Simulation summary

NbV3O10 (Pm); rVV10 (remark: doubtful: the cell and its end members may not have kept one structure); mixing energy relative to V2O5 and Nb2O5 in the Pmmn structure: 15.57 meV per atom
HfMoGe (Pnma); hybrid DFT (HSE06); theoretical electronic band gap: 0.00 eV
Ba4SbTe2Cl (I4/mmm, #139); DFT (r2SCAN); theoretical electronic band gap: 0.91 eV
Pb2CdS3 (Imm2, #44), (1 0 0) slab, 6.3 Å thick layer; rev-vdW-DF2; E_vac − EF: 4.61 eV
Sc3CoGa3Sn2 (P-62m, #189); r2SCAN-L (remark: doubtful: it includes the strain energy of another functional's geometry); formation energy: -0.51 eV atom⁻¹
FePtCu2 (I-4m2, #119); vdW-DF-C09; average DOS within approximately ±0.2 eV of the Fermi level: 0.803 states/eV per atom; mean carrier speed at the Fermi energy: 2.735 10⁵ m/s; spin polarization P close to the Fermi level: -65.18 %; maximum atom-resolved spin moment: 2.997 μ_B
ordered Mg0.25Cd0.5Zn0.25S (R3m, #160); SevenNet-l3i5+D3(BJ) (machine-learned potential); formation energy: -0.92 eV atom⁻¹
Sc2IrAl (Fm-3m, #225); hybrid DFT (HSE06); average DOS within approximately ±0.4 eV of the Fermi level: 0.268 states/eV per atom
Sc2HfCu (P4/mmm, #123), (1 1 0) slab, 6.7 Å thick layer; HSEsol+SOC; theoretical electronic band gap: 0.00 eV
ordered Sn0.2Ge0.8Se0.4Te0.6 (R3m, #160); hybrid DFT (HSE06); unit-cell parameter a: 4.133 Å; length of lattice vector c: 54.21 Å; density: 5.900 g/cc; mean nearest-neighbour distance: 2.792 Å; separation of the closest pair of atoms: 2.688 Å
Cd5HgTe6 (C2, #5); hybrid DFT (HSE06); separation of the closest pair of atoms: 2.840 Å
Ta4CoSi (I422, #97), (1 0 0) slab, 12.2 Å thick layer; DFT (r2SCAN); mean nearest-neighbour distance: 2.541 Å; film thickness measured between the outermost atomic centers: 10.74 Å; separation of the closest pair of atoms: 2.444 Å
ordered Rb0.5K0.5C (Pnma, #62), (0 1 0) slab, 11.4 Å thick layer; DFT (r2SCAN); surface formation energy: 0.28 J/m2
Ge3AsP2 (C2/m, #12), point defect Sb_Ge (next to 1 Ge and 3 P), 1-in-18 replacement; r2SCAN+D3(BJ); unit-cell parameter a: 15.98 Å; b lattice parameter: 3.689 Å; length of lattice vector c: 9.458 Å; average distance from the dopant site to its 4 nearest neighbors: 2.593 Å; ΔV_atom/V_atom: 0.221 %
Ca4PtBiO (I4mm), N substituting for O, 1 in 5; hybrid DFT (HSE06); average DOS within approximately ±0.4 eV of the Fermi level: 0.266 states/eV per atom
Cd3Hg2Zn2S7 (R3m, #160), point defect P_S (next to 3 Cd and 1 Hg), 14.3% P substitution; optB88-vdW+U (remark: doubtful); M_tot per cell: 0.102 μ_B; maximum atom-resolved spin moment: 0.037 μ_B
Ni5Co2Cu4 (Cm, #8); DFT (r2SCAN); average DOS within approximately ±0.4 eV of the Fermi level: 0.838 states/eV per atom; spin polarization P close to the Fermi level: -64.55 %; maximum atom-resolved spin moment: 2.013 μ_B
WMo4Ni (P-1); DFT (PBEsol); theoretical electronic band gap: 0.00 eV
Ba2CaAu (P4/mmm, #123), point defect Cu_Au, 1-in-8 replacement; hybrid DFT (HSE06); ΔE_sub: 1.45 eV
MoSi2-type Ti2Pd (I4/mmm), (101) surface, 5.9 Å film; MACE-MPA-0 (machine-learned potential); surface formation energy: 1.95 J/m2
MgHgZn2Se3S (Cm); r2SCANh+SOC; mixing energy relative to MgHgZn2Se4 and MgHgZn2S4 in the Cm structure: -8.876 meV per atom
ZnGeO3 (Pnma, #62), (0 0 1) slab, 10.0 Å thick layer; hybrid DFT (HSE06); ionization potential: 8.07 eV
Zr5Co2Ga (I4/mcm), Sn substituting for Ga, 1 in 4; DFT (r2SCAN); unit-cell parameter a: 7.204 Å; length of lattice vector c: 11.76 Å; average distance from the dopant site to its 10 nearest neighbors: 3.059 Å; ΔV_atom/V_atom: 1.485 %
SrPbTeO6 (P312, #149), neutral point defect Te_i, 27-atom cell, μi = μi(pure element); hybrid DFT (HSE06); E_form: 2.50 eV